Computed values

| Formula | Symmetry | Case | Method | ²⁷Al C_Q [MHz] | N↑ − N↓ in the atom's Voronoi cell [electrons] |
|---|---|---|---|---|---|
| alpha-Al2O3 | R-3c | Mg on Al's site, charge +1, spin 1, about C1 symmetry, nucleus: Al with 6 O at 1.83 to 1.99 Å, 6.6 Å from the atom with the most spin | DD-PBE0 on HSE06 geometries | -2.53 | -0.009 |
| wurtzite AlN | P63mc | Sc on Al's site next to interstitial N, charge 0, spin 1/2, about Cs symmetry, nucleus: Al with 5 N at 1.88 to 2.03 Å, 2.01 Å from the atom with the most spin | r2SCAN on HSE06 geometries | 11.3 | 0.019 |